Simulation summary

crystal, case, method, remark, bond length Mo-O [Å], shortest bond length Mo-Mo [Å], longest bond length Mo-Mo [Å], bond length Mo-C (to the adsorbate) [Å]
"p(2×1)-O/Mo(110) (0.5 ML, threefold hollow)", "surface Mo atom (bonded to O and 10 Mo, and to C of the adsorbate; 1.1 Å below the adsorbate-free surface's top heavy atom; one of 2 alike) beside intact adsorbed hexafluorobutadiene, coverage 0.89 × 10¹⁴ cm⁻²", r2SCAN+rVV10, a bond of the surface opens, 2.10, 2.61, 3.22, 2.24